DFT results

According to DFT (LDA), Mg3Zn3S2Se2Te2 (P1, no. 1) (remark: doubtful) has a hole mass (harmonic mean over directions) of 0.638 m_e.
According to TM, MgPd2Ga (P4/mmm, no. 123) (remark: doubtful: it relaxed to a cell whose proportions differ from the given one's by over 8%) has a density of states within about 0.2 eV of the Fermi level of 0.378 states/eV per atom and a mean Fermi velocity of 7.332 10⁵ m/s.
According to SCAN0, ordered Ge0.25Si0.75 (Pmmn, no. 59) has a calculated band gap of 1.83 eV.
At the DFT-r2SCAN level, Na3AgO2 (Ibam) shows a calculated smallest direct gap of 1.699 eV.